Ta2O5 [Cmmm], Mo substituting for Ta, 25% Mo
functional: r²SCAN+SOC
total spin magnetic moment of the cell: 0.994 μ_B
maximum site-projected spin moment: 0.840 μ_B
maximum absolute m_orb over all atomic sites: 0.071 μ_B

Sn2GeSi9 [P1], neutral germanium-on-silicon antisite (site 6 of 9), 24-atom cell, from the pure elements
functional: PBEsol
formation enthalpy: -0.01 eV

Zn5SSe3Te [Cm], neutral fluorine interstitial, 30-atom cell, from the pure elements
functional: PBEsol
formation enthalpy: -2.06 eV

Au3Ag [Cmmm]
functional: HISS
density of electronic states g(E) within roughly 0.4 eV on either side of the Fermi level: 0.217 states/eV per atom